Computed values

According to HISS, a missing C atom next to F replacing C in 4H-SiC (space group P6_3mc) (one C(h) and one C(k) site, total magnetic moment 0 μB in charge state +1 and 1 μB in charge state 0, metastable configuration for charge 0) (remark: it has rearranged away from the named sites; such barriers missed their lab check, and real ones can be far lower) has a classical barrier to electron trapping by the defect in charge state +1, from configuration-coordinate curves of 0.16 eV, an activation barrier for capture of an electron at charge +1, Marcus model of 0.10 eV and a Marcus barrier for hole capture in charge state 0 of 2.19 eV. According to HISS, Au replacing Zn in wurtzite ZnO (spin-polarized, total moment 1 μB at charge state 0 and 0 μB at charge state -1) (remark: such barriers missed their lab check, and real ones can be far lower) has a classical barrier to electron trapping by the defect in charge state 0, from configuration-coordinate curves of 0.03 eV, an activation barrier for capture of an electron at charge 0, Marcus model of 0.03 eV and a Marcus barrier for hole capture in charge state -1 of 0.24 eV. At the DD-r²SCAN level, Ge replacing Si next to Ge replacing Si in beta-Si3N4 (space group P6_3/m) (spin-polarized, total moment 0 μB at charge state 0 and 1 μB at charge state -1) (remark: one charge is never the lowest (negative U); the pair isn't bound at some charges; the carrier changes its orbital on the way; from an extrapolated curve; such barriers missed their lab check, and real ones can be far lower) shows a classical barrier to electron trapping by the defect in charge state 0, from configuration-coordinate curves of 0.11 eV and an activation barrier for capture of an electron at charge 0, Marcus model of 0.12 eV. At the r2SCAN meta-GGA level, a missing As atom next to Sn replacing Ga in zinc blende GaAs (spin-polarized, total moment 0 μB at charge state +2 and 1 μB at charge state +1) (remark: one charge is never the lowest (negative U); the carrier changes its orbital on the way; from an extrapolated curve; such barriers missed their lab check, and real ones can be far lower) shows a classical barrier to electron trapping by the defect in charge state +2, from configuration-coordinate curves of 0.00 eV. At the HISS level, an interstitial H atom in cubic BN (spin-polarized, total moment 0 μB at charge state +1 and 1 μB at charge state 0) (remark: such barriers missed their lab check, and real ones can be far lower) shows a classical barrier to electron trapping by the defect in charge state +1, from configuration-coordinate curves of 0.69 eV and an activation barrier for capture of an electron at charge +1, Marcus model of 0.36 eV. At the r2SCAN meta-GGA level, Al replacing Hf next to Al replacing Hf in monoclinic HfO2 (total magnetization (μB): 1 for q = -1, 0 for q = -2, metastable minimum for q = -1) (remark: one charge is never the lowest (negative U); the host also self-traps holes; from an extrapolated curve; such barriers missed their lab check, and real ones can be far lower) shows a classical activation energy for hole capture at charge -2, from the CC diagram of 0.03 eV and a Marcus barrier for hole capture in charge state -2 of 0.07 eV. According to DD-r²SCAN, Zn on the Ga site next to N replacing O in InGaZnO4 (space group P2/m) (cations ordered, O site, first shell of 2 Ga + 2 Zn with mean distance 1.99 Å, m_tot = 2 μB at q = 0 and 1 μB at q = -1, metastable (not lowest-energy) state at q = -1) (remark: one charge is never the lowest (negative U); the pair isn't bound at some charges; such barriers missed their lab check, and real ones can be far lower) has a classical barrier to electron trapping by the defect in charge state 0, from configuration-coordinate curves of 0.35 eV, an activation barrier for capture of an electron at charge 0, Marcus model of 0.49 eV and a Marcus barrier for hole capture in charge state -1 of 0.25 eV. At the HSE06 hybrid DFT level, Se replacing O in monoclinic Ga2O3 (at the O site with 4 Ga neighbors (average distance 2.01 Å), spin moment 1 μB in the +5 charge state and 0 μB in the +4 charge state) (remark: it has rearranged away from the named sites; one charge is never the lowest (negative U); an unsure charge correction; the host also self-traps holes; such barriers missed their lab check, and real ones can be far lower) shows a classical activation energy for hole capture at charge +4, from the CC diagram of 0.10 eV and a Marcus barrier for hole capture in charge state +4 of 0.11 eV.